According to MS2, CuAgV₂ (P4mm, No. 99) has a DOS within ~0.2 eV of E_F of 1.010 states/eV per atom and a Fermi velocity averaged over the Fermi surface of 2.714 10⁵ m/s.
At the BLYP level, InLu₂Se (R-3m, No. 166) shows a DOS within ~0.2 eV of E_F of 0.458 states/eV per atom and a Fermi velocity averaged over the Fermi surface of 5.110 10⁵ m/s.